Formula	Symmetry	Case	Method	Defect formation enthalpy ΔHf [eV]
Ba2ThCu2Se5	C2/m	neutral Cu vacancy, 30-atom cell, from the pure elements	r²SCAN+D3(BJ)	0.68